compound & case & method & remark & SOC-induced change in the optical effective mass (undoped host, rigid-band approximation, same electron concentration) [%] \\
\hline
Se-substituted BP (F-43m, P-site dopant fraction 6.25%, dopant concentration 2.7×10²¹ cm⁻³) & regularly spaced neutral dopants, constrained to the pristine r2SCAN cell & r2SCAN & the same calculation in HSE06 missed its lab check & 0.0 \\